Calculated properties

* AgNiF3 (Pnma): r2SCAN formation enthalpy -1.85 eV atom⁻¹
* BiIF2 (P-3m1): r²SCAN+rVV10 formation enthalpy -1.82 eV atom⁻¹